First-principles data

Within rev-vdW-DF2, a neutral W-on-S antisite (WS) (next to 1 Mo and 2 W) in W3MoS4Se4 (Pmm2, #25) (supercell size: 24 atoms, reference: pure elements) is found to have an energy of formation of 6.3 eV.

A neutral Al vacancy (next to 6 Al, 2 Cu, 3 Mo and 1 Ta) in TaMo2Cu2Al6 (Cm) (33-atom cell, from the pure elements) was studied in PET-MAD-S 1.6 (machine-learned potential), where its energy of formation equals 2.3 eV.